DFT results

According to PET-MAD-S 1.6 (machine-learned potential), monoclinic In6N3As2Sb (space group Cm, monoclinic) has a shear modulus (Hill average) of 31.21 GPa, a Young's modulus (Hill average) of 82.58 GPa, a Poisson's ratio (Hill average) of 0.323, a Vickers hardness (empirical estimate) of 4.712 GPa, a longitudinal speed of sound in a polycrystal of 4.355 km/s and a transverse speed of sound in a polycrystal of 2.226 km/s.
According to PET-OMAD-S (machine-learned potential), HfZr2Pt4As4 (space group I-42m) has a shear modulus (Hill average) of 32.66 GPa, a Young's modulus (Hill average) of 89.31 GPa, an elastic constant C11 of 136.2 GPa, an elastic constant C12 of 95.11 GPa, an elastic constant C13 of 101.7 GPa and an elastic constant C33 of 142.4 GPa.
At the DFT-PBEsol level, trigonal ordered Cs0.5K0.5ZnP (space group P-3m1, trigonal) (with the lattice vectors of CsKZn2As2) shows a shear modulus (Hill average) of 22.79 GPa, a Young's modulus (Hill average) of 52.75 GPa, an elastic constant C11 of 78.48 GPa, an elastic constant C12 of 12.29 GPa and an elastic constant C13 of 4.74 GPa.
According to PET-OMat-S (machine-learned potential), Ga3PAs2 (space group I-4m2) has a shear modulus (Hill average) of 40.49 GPa, a Young's modulus (Hill average) of 100.3 GPa, an elastic constant C11 of 125.9 GPa, an elastic constant C12 of 21.14 GPa, an elastic constant C13 of 44.66 GPa and an elastic constant C33 of 102.3 GPa.
According to MACE-MPA-0 (machine-learned potential), Al8PAs3Sb4 (space group C2) has a shear modulus (Hill average) of 30.39 GPa, a Young's modulus (Hill average) of 78.61 GPa, a Poisson's ratio (Hill average) of 0.293, a Vickers hardness (empirical estimate) of 4.590 GPa, a longitudinal speed of sound in a polycrystal of 5.194 km/s and a transverse speed of sound in a polycrystal of 2.809 km/s.
At the PET-OMat-S (machine-learned potential) level, trigonal Sn2AgCo (space group P-3m1, trigonal) shows a shear modulus (Hill average) of 26.45 GPa, a Young's modulus (Hill average) of 71.20 GPa, an elastic constant C11 of 111.8 GPa, an elastic constant C12 of 67.81 GPa, an elastic constant C13 of 52.37 GPa and an elastic constant C33 of 124.0 GPa.
According to PET-OMat-S (machine-learned potential), MnNiZn6 (space group I4/mmm) (remark: doubtful) has a shear modulus (Hill average) of 42.28 GPa, a Young's modulus (Hill average) of 110.3 GPa, a Poisson's ratio (Hill average) of 0.305, a longitudinal speed of sound in a polycrystal of 4.342 km/s, a transverse speed of sound in a polycrystal of 2.300 km/s and an elastic Debye temperature of 324.3 K.
At the SevenNet-0 (machine-learned potential) level, rhombohedral PbCdO3 (space group R-3, rhombohedral) shows a shear modulus (Hill average) of 33.82 GPa, a Young's modulus (Hill average) of 91.81 GPa, an elastic constant C11 of 185.9 GPa, an elastic constant C12 of 106.1 GPa, an elastic constant C13 of 72.13 GPa and an elastic constant C33 of 127.2 GPa.
According to SevenNet-0 (machine-learned potential), tetragonal ScGeTaO6 (space group P42nm, tetragonal) has a shear modulus (Hill average) of 95.37 GPa, a Young's modulus (Hill average) of 245.8 GPa, an elastic constant C11 of 255.2 GPa, an elastic constant C12 of 155.7 GPa, an elastic constant C13 of 135.5 GPa and an elastic constant C33 of 402.5 GPa.
At the PET-OMat-S (machine-learned potential) level, hexagonal Al3AgTi2 (space group P63/mmc, hexagonal) shows a shear modulus (Hill average) of 67.33 GPa, a Young's modulus (Hill average) of 168.4 GPa, an elastic constant C11 of 210.9 GPa, an elastic constant C12 of 60.36 GPa, an elastic constant C13 of 64.30 GPa and an elastic constant C33 of 213.0 GPa.
At the PET-OMat-S (machine-learned potential) level, rhombohedral Pt5AgNi (space group R3m, rhombohedral) shows a shear modulus (Hill average) of 52.08 GPa, a Young's modulus (Hill average) of 143.9 GPa, an elastic constant C11 of 303.7 GPa, an elastic constant C12 of 166.9 GPa, an elastic constant C13 of 149.3 GPa and an elastic constant C33 of 288.3 GPa.
At the EAM (force field) level, tetragonal Al4Ag5 (space group I4/mmm, tetragonal) shows a shear modulus (Hill average) of 29.62 GPa, a Young's modulus (Hill average) of 81.35 GPa, an energy relative to the P-1 structure of -1.57 meV/atom, a Poisson's ratio (Hill average) of 0.373, a longitudinal speed of sound in a polycrystal of 4.531 km/s and a transverse speed of sound in a polycrystal of 2.037 km/s.
According to MACE-MPA-0 (machine-learned potential), monoclinic Sc3Sb2Te (space group C2/m, monoclinic) (C2/m atomic arrangement) has a shear modulus (Hill average) of 39.57 GPa, a Young's modulus (Hill average) of 98.11 GPa, a highest zone-centre vibration of the computed cell of 197.1 cm⁻¹, an energy relative to the Immm order of -1.481 meV/atom, a Poisson's ratio (Hill average) of 0.240 and a longitudinal speed of sound in a polycrystal of 4.604 km/s.
According to MACE-MPA-0 (machine-learned potential), rhombohedral Ba4AsO6 (space group R-3c, rhombohedral) has a shear modulus (Hill average) of 34.09 GPa, a Young's modulus (Hill average) of 86.69 GPa, an elastic constant C11 of 103.6 GPa, an elastic constant C12 of 43.05 GPa, an elastic constant C13 of 30.32 GPa and an elastic constant C33 of 160.2 GPa.
At the DFT-r2SCAN level, tetragonal In4GeBi2Te (space group I-42m, tetragonal) shows a shear modulus (Hill average) of 18.36 GPa, a Young's modulus (Hill average) of 47.61 GPa, an elastic constant C11 of 54.81 GPa, an elastic constant C12 of 31.08 GPa, an elastic constant C13 of 30.65 GPa and an elastic constant C33 of 56.63 GPa.
At the SevenNet-0 (machine-learned potential) level, Y2CF2 (space group P-3m1) shows a shear modulus (Hill average) of 43.73 GPa, a Young's modulus (Hill average) of 117.3 GPa, an elastic constant C11 of 212.1 GPa, an elastic constant C12 of 122.0 GPa, an elastic constant C13 of 100.5 GPa and an elastic constant C33 of 118.8 GPa.